First-principles data

r2SCAN meta-GGA run on InGaZnO4 (amorphous, quench rate = 270 K/ps), O atom (neighbours Zn at 1.92 Å (which has 4 O), Zn at 1.95 Å (4 O), Zn at 1.99 Å (4 O), Zn at 2.03 Å (4 O); 3.13 Å from the defect) at an O vacancy (charge +2; the missing O was bonded to 2 In and 2 Zn; nearest metals In at 2.2 Å, In at 2.4 Å, Zn at 2.7 Å, Zn at 2.9 Å and Zn at 3.1 Å) (remark: such values missed their lab check; a learned potential made the glass) finished: quadrupole coupling C_Q of ¹⁷O = 1.02 MHz, field-gradient asymmetry η = 0.56
transition-state theory on HSE06-D3(BJ)//r2SCAN+rVV10 run on amorphous WO3 with 4.1 OH per nm² (a model of tungsten's native oxide), reaction OH* + Hacac → acac* + H2O (Hacac = acetylacetone (enol)), 1.46 nm² cell, gas at 10 Pa (remark: r2SCAN+rVV10 missed its lab check on sticking probabilities; one patch of a glass that a learned potential made; other bonds change too; with estimated vibrations) finished: log10 of the reverse rate constant in s⁻¹ (250 °C) = 8.7
ωB97M-V//ωB97X-D3(BJ) run on gaseous Si(SiH3)Cl2, name: dichloro(silyl)silicon finished: adiabatic ionization energy = 7.15 eV
r2SCAN+rVV10//rev-vdW-DF2 run on Cl-transfer step from adsorbed RuCl2 to the Ru(0001) surface, RuCl2* → RuCl* + Cl* (remark: the same calculation in rev-vdW-DF2 missed its lab check) finished: activation barrier from the adsorbed reactant = 0.32 eV
r2SCAN+rVV10 run on amorphous Si3N4, surface groups: 4.3 NH2/nm² + 4.3 NH/nm², reaction NH2* + MeSH → SMe* + NH3 (MeSH = methanethiol), in-plane cell area 1.16 nm² (remark: its edge-sharing tetrahedra may be unusually reactive; one patch of a glass that a learned potential made; the slab has a lower form) finished: length of the new Si-S bond in the product = 2.16 Å
LAK on r2SCAN geometries run on amorphous In-Ga-Zn-O (In:Ga:Zn = 10:1:1), In atom (bonded to 5 O at 2.06 to 2.17 Å), quenched structure 1, no defects (remark: such values missed their lab check, which had only other elements; a learned potential made the glass) finished: quadrupole coupling C_Q of ¹¹⁵In = -148 MHz
HSE06 (partly with r2SCAN force constants) + T-matrix and Boltzmann transport run on zinc-blende GaAs [F-43m], interstitial F, charge -1, no free-carrier scattering, 1e20 defects/cm³ (remark: the same calculation in r2SCAN missed its lab check on dopants that give free carriers; the defect's scattering is probably a little low) finished: mean phonon-defect scattering rate from the force-constant change alone (0.5 THz) = 0.060 ns⁻¹, mean phonon-defect scattering rate from the force-constant change alone (1 THz) = 18 ns⁻¹, mean phonon-defect scattering rate from the force-constant change alone (1.5 THz) = 16 ns⁻¹, mean phonon-defect scattering rate from the force-constant change alone (2 THz) = 35 ns⁻¹, mean phonon-defect scattering rate from the force-constant change alone (3 THz) = 38 ns⁻¹, mean phonon-defect scattering rate from the force-constant change alone (4 THz) = 7.8 ns⁻¹
rev-vdW-DF2 with HSE06 band edges run on 2H-WSe2 [P63/mmc], La on W's site, with the pure elements as reservoirs (remark: not checked against measurements) finished: formation energy with Fermi level in mid gap = 0.80 eV, most stable charge with Fermi level in mid gap = -1 e
rev-vdW-DF2 on r2SCAN+rVV10 geometries run on amorphous SiBCN containing 8 atomic percent hydrogen (modeled as Si28B24N54C8H10), one Ne atom, deepest energy well in a single cell, centered 2.47 Å from the closest atom of the undisturbed matrix, with a closest contact of 2.49 Å between Ne and H (remark: not checked against measurements; the glass is a bond-switching model) finished: solution energy (from the free gas, negative if bound) = -0.12 eV
optB88-vdW//r2SCAN+rVV10 run on bare Mo(110) surface, reaction Hf(NMe2)4 → Hf(NMe2)3* + NMe2* (Hf(NMe2)4 = tetrakis(dimethylamido)hafnium) at a full inhibitor layer of butanal (bound by butanal → C4H7O* + ½ H2; 5.9 per nm²), in-plane cell area 1.54 nm² (remark: not checked against measurements; from a constrained structure, not a true saddle) finished: transition-state energy (relative to the separated reactants) = 5.09 eV, activation barrier (from the adsorbed state) = 5.86 eV, shift of the transition-state energy by the inhibitor (inhibited less uninhibited surface, each at its best site) = 7.84 eV
r2SCAN+rVV10 run on Ruddlesden-Popper-type Sr4Zr3O10, fully relaxed (remark: not checked against measurements; the Ruddlesden-Popper cell can't hold tilts that may lower it) finished: energy relative to 3 perovskite SrZrO3 + 1 rock-salt SrO = 137.8 meV per formula unit
a collision-limit estimate on PBE0-D3(BJ) run on gas-phase reaction As(OH)3 → As(OH)2 + OH (remark: not checked against measurements) finished: log10 of an upper bound on the high-pressure rate constant in s⁻¹ (200 °C) = -22.5, log10 of an upper bound on the high-pressure rate constant in s⁻¹ (300 °C) = -15.4, log10 of an upper bound on the high-pressure rate constant in s⁻¹ (400 °C) = -10.4